compound & functional & remark & log10 of the high-pressure-limit rate constant in s⁻¹ at 200 °C & log10 of the high-pressure-limit rate constant in s⁻¹ at 300 °C & log10 of the high-pressure-limit rate constant in s⁻¹ at 400 °C \\
\hline
gas-phase reaction AlMe2(O2CH) → AlHMe2 + CO2 & transition-state theory on ωB97M(2)//PBE0-D3(BJ) & not checked against measurements & -6.9 & -3.3 & -0.7 \\
the gas-phase reaction Hf(NEt2)4 → Hf(NHEt)(NEt2)3 + C2H4 & transition-state theory on ωB97M(2)//PBE0-D3(BJ) & not checked against measurements & -17.0 & -11.7 & -8.0 \\
gas-phase reaction InH2(SiH3) → InH + SiH4 & transition-state theory on CCSD(T)//PBE0-D3(BJ) & not checked against measurements & -3.6 & -0.9 & 1.0 \\
gas-phase reaction AlCl2(NMe2) → AlHCl2 + MeN=CH2 & transition-state theory on PBE0-D3(BJ) & not checked against measurements; the saddle lies below the separated products & -4.4 & -1.2 & 1.0 \\
gas-phase reaction P(OEt)3 → PH(OEt)2 + MeCHO & transition-state theory on r2SCAN-D4//PBE0-D3(BJ) & not checked against measurements & -13.5 & -8.9 & -5.6 \\
gas-phase reaction AlCl2(NHiPr) → AlCl2(NH2) + propene & transition-state theory on ωB97M(2)//PBE0-D3(BJ) & not checked against measurements & -22.2 & -15.9 & -11.5 \\
gas-phase reaction AsEt3 → AsHEt2 + C2H4 & transition-state theory on r2SCAN-D4//PBE0-D3(BJ) & not checked against measurements & -13.7 & -8.9 & -5.5 \\
gas-phase reaction HfEtCl3 → HfHCl3 + C2H4 & transition-state theory on ωB97M-V//PBE0-D3(BJ) & not checked against measurements; the saddle lies below the separated products & -2.1 & 0.5 & 2.3 \\